Calculated properties

r²SCAN predicts that an In atom (bonded to 6 O; to 5 O without the defect; 2.85 Å from the defect) at interstitial H (charge -1; as a hydroxyl; nearest metals Ga at 2.5 Å, Ga at 2.6 Å, In at 2.8 Å, In at 3.0 Å and In at 3.1 Å) in a-InGaO (In:Ga = 1:2) (remark: such values missed their lab check, which had only other elements; a learned potential made the glass; metals trap two of the electrons, and in HSE06 such forms are almost never as stable as charge +1; includes a lasting rearrangement of the glass) has a QCC C_Q for In-115 of 194 MHz and an asymmetry parameter η of the electric field gradient tensor of 0.82.
r²SCAN gives an In atom (bonded to 5 O at 2.10 to 2.34 Å) in a-InGaZnO (In:Ga:Zn = 4:1:1) (defect-free quenched configuration #5) (remark: such values missed their lab check, which had only other elements; a learned potential made the glass) a QCC C_Q for In-115 of 192 MHz and an asymmetry parameter η of the electric field gradient tensor of 0.82.
r²SCAN gives an In atom (bonded to 6 O; 3.45 Å from the defect) at an O vacancy (charge +2; the missing O was bonded to 1 In and 2 Ga; nearest metals Ga at 2.1 Å, Ga at 2.2 Å, In at 2.8 Å, In at 3.4 Å and In at 3.5 Å) in amorphous In-Ga-Zn oxide (In:Ga:Zn = 3:1:1) (remark: such values missed their lab check, which had only other elements; a learned potential made the glass) a QCC C_Q for In-115 of 165 MHz and an asymmetry parameter η of the electric field gradient tensor of 0.61.
HSE06 on r²SCAN geometries predicts that an In atom (bonded to 6 O; 2.71 Å from the defect) at interstitial H (charge +1; as a hydroxyl; nearest metals In at 2.6 Å, In at 2.7 Å, In at 2.7 Å, In at 2.8 Å and In at 2.9 Å) in amorphous In-Zn oxide (In:Zn = 1:1) (remark: such values missed their lab check, which had only other elements; a learned potential made the glass; the sign means little, as η is near 1) has a QCC C_Q for In-115 of -232 MHz.
HSE06 on r²SCAN geometries gives an In atom (bonded to 6 O at 2.05 to 2.34 Å) in a-InGaO (In:Ga = 3:1) (defect-free quenched configuration #6) (remark: such values missed their lab check, which had only other elements; a learned potential made the glass) a QCC C_Q for In-115 of -267 MHz.
HSE06 on r²SCAN geometries gives an In atom (bonded to 5 O; 3.56 Å from the defect) at an O vacancy holding one H (charge +1; as H on metal; the missing O was bonded to 3 In; nearest metals In at 1.7 Å, In at 2.0 Å, In at 3.3 Å, Zn at 3.5 Å and In at 3.6 Å) in a-InZnO (In:Zn = 2:1) (remark: such values missed their lab check, which had only other elements; a learned potential made the glass; includes a lasting rearrangement of the glass; the sign means little, as η is near 1) a QCC C_Q for In-115 of 167 MHz.
LAK on r²SCAN geometries gives an In atom (bonded to 5 O; 3.68 Å from the defect) at an O vacancy holding one H (charge +1; as H on metal; the missing O was bonded to 3 Zn; nearest metals Zn at 1.7 Å, Zn at 1.8 Å, Zn at 2.7 Å, Zn at 2.9 Å and Zn at 3.2 Å) in a-InZnO (In:Zn = 1:2) (remark: such values missed their lab check, which had only other elements; a learned potential made the glass) a QCC C_Q for In-115 of 287 MHz.
HSE06 on r²SCAN geometries gives an In atom (bonded to 5 O at 2.07 to 2.20 Å) in a-InZnO (In:Zn = 5:1) (defect-free quenched configuration #3) (remark: such values missed their lab check, which had only other elements; a learned potential made the glass; the sign means little, as η is near 1) a QCC C_Q for In-115 of -138 MHz.
r²SCAN predicts that an In atom (bonded to 5 O at 2.09 to 2.20 Å) in a-InGaZnO4 model prepared by cooling at 3 K/ps (defect-free quenched configuration #6) (remark: such values missed their lab check, which had only other elements; a learned potential made the glass) has a QCC C_Q for In-115 of 296 MHz and an asymmetry parameter η of the electric field gradient tensor of 0.32.
HSE06 on r²SCAN geometries gives an In atom (bonded to 6 O at 2.10 to 2.32 Å) in amorphous In-Ga-Zn oxide (In:Ga:Zn = 3:2:1) (defect-free, quenched sample 8) (remark: such values missed their lab check, which had only other elements; a learned potential made the glass) a QCC C_Q for In-115 of -167 MHz.
LAK on r²SCAN geometries gives an In atom (bonded to 5 O; 3.63 Å from the defect) at an O vacancy holding one H (charge +1; as H on metal; the missing O was bonded to 2 In and 1 Ga; nearest metals Ga at 1.9 Å, In at 2.1 Å, In at 2.2 Å, In at 3.4 Å and In at 3.6 Å) in a-InGaO (In:Ga = 2:1) (remark: such values missed their lab check, which had only other elements; a learned potential made the glass) a QCC C_Q for In-115 of 306 MHz.
r²SCAN predicts that an In atom (bonded to 5 O; 3.30 Å from the defect) at an O vacancy holding one H (charge +1; as H on metal; the missing O was bonded to 1 In, 1 Ga and 1 Zn; nearest metals Ga at 1.7 Å, In at 2.3 Å, Zn at 2.4 Å, In at 3.3 Å and Zn at 3.3 Å) in a-InGaZnO (In:Ga:Zn = 2:1:2) (remark: such values missed their lab check, which had only other elements; a learned potential made the glass) has a QCC C_Q for In-115 of -126 MHz and an asymmetry parameter η of the electric field gradient tensor of 0.75.
r²SCAN gives an In atom (bonded to 5 O at 1.99 to 2.30 Å) in amorphous In-Ga-Zn oxide (In:Ga:Zn = 1:2:1) (defect-free, quenched sample 8) (remark: such values missed their lab check, which had only other elements; a learned potential made the glass; the sign means little, as η is near 1) a QCC C_Q for In-115 of -304 MHz and an asymmetry parameter η of the electric field gradient tensor of 0.94.
LAK on r²SCAN geometries gives an In atom (bonded to 6 O; 2.78 Å from the defect) at an O vacancy with one H 3.0 Å away (charge -1; as H on metal; the missing O was bonded to 1 Ga and 2 Zn; the metals nearest to the vacant site are Ga at 1.6 Å, Zn at 1.7 Å, Zn at 2.0 Å, Zn at 3.0 Å and Zn at 3.2 Å) in a-InGaZnO (In:Ga:Zn = 5:1:3) (remark: such values missed their lab check, which had only other elements; a learned potential made the glass; it may ionize in a larger cell; metals trap two of the electrons, and in HSE06 such forms are almost never as stable as charge +1) a QCC C_Q for In-115 of -204 MHz.
HSE06 on r²SCAN geometries predicts that an In atom (with a share of the trapped electrons; neighbours O at 2.17, 2.20, 2.25 and 2.27 Å; nearest metal In at 2.98 Å; 1.91 Å from the defect) at an O vacancy holding one H (charge -1; as H on metal; the missing O was bonded to 4 In; nearest metals In at 1.7 Å, In at 1.9 Å, In at 2.6 Å, In at 2.6 Å and In at 4.0 Å) in a-InGaZnO (In:Ga:Zn = 10:1:1) (remark: such values missed their lab check, which had only other elements; a learned potential made the glass; it may ionize in a larger cell; metals trap two of the electrons, and in HSE06 such forms are almost never as stable as charge +1) has a QCC C_Q for In-115 of 135 MHz and an asymmetry parameter η of the electric field gradient tensor of 0.45.
HSE06 on r²SCAN geometries gives an In atom (bonded to 5 O at 2.10 to 2.18 Å) in a-InGaZnO (In:Ga:Zn = 2:1:1) (defect-free quenched configuration #8) (remark: such values missed their lab check, which had only other elements; a learned potential made the glass) a QCC C_Q for In-115 of 234 MHz.
LAK on r²SCAN geometries predicts that an In atom (bonded to 5 O and 1 H; to 5 O without the defect; 2.10 Å from the defect) at interstitial H (charge -1; as H on metal; nearest metals In at 1.9 Å, In at 2.1 Å, Ga at 2.8 Å, In at 3.0 Å and Ga at 3.0 Å) in a-InGaZnO (In:Ga:Zn = 1:4:1) (remark: such values missed their lab check, which had only other elements; a learned potential made the glass; usually not the lowest form at this charge) has a QCC C_Q for In-115 of 118 MHz.
r²SCAN gives an In atom (bonded to 5 O; 2.69 Å from the defect) at interstitial H (charge +1; as a hydroxyl; nearest metals Zn at 2.4 Å, In at 2.7 Å, In at 2.7 Å, Zn at 2.9 Å and Zn at 3.0 Å) in amorphous In-Ga-Zn oxide (In:Ga:Zn = 2:1:3) (remark: such values missed their lab check, which had only other elements; a learned potential made the glass) a QCC C_Q for In-115 of -193 MHz and an asymmetry parameter η of the electric field gradient tensor of 0.74.
r²SCAN predicts that an In atom (bonded to 5 O; 3.64 Å from the defect) at an O vacancy holding one H (charge +1; as H on metal; the missing O was bonded to 1 Ga and 3 Zn; nearest metals Zn at 1.8 Å, Zn at 1.8 Å, Zn at 2.7 Å, Zn at 2.9 Å and Ga at 2.9 Å) in a-InGaZnO (In:Ga:Zn = 1:3:6) (remark: such values missed their lab check, which had only other elements; a learned potential made the glass; includes a lasting rearrangement of the glass) has a QCC C_Q for In-115 of 221 MHz and an asymmetry parameter η of the electric field gradient tensor of 0.75.
LAK on r²SCAN geometries gives an In atom (bonded to 5 O; 3.44 Å from the defect) at interstitial H (charge +1; as a hydroxyl; nearest metals In at 2.4 Å, In at 2.6 Å, In at 2.7 Å, In at 2.9 Å and In at 3.0 Å) in In2O3 in the amorphous phase (remark: such values missed their lab check, which had only other elements; a learned potential made the glass) a QCC C_Q for In-115 of 226 MHz.
LAK on r²SCAN geometries predicts that an In atom (bonded to 6 O; 3.95 Å from the defect) at interstitial H (charge -1; as a hydroxyl; nearest metals Ga at 2.3 Å, In at 2.6 Å, In at 2.8 Å, In at 2.8 Å and Ga at 3.0 Å) in amorphous In-Ga-Zn oxide (In:Ga:Zn = 3:1:2) (remark: such values missed their lab check, which had only other elements; a learned potential made the glass; it may ionize in a larger cell; metals trap two of the electrons, and in HSE06 such forms are almost never as stable as charge +1) has a QCC C_Q for In-115 of -88 MHz.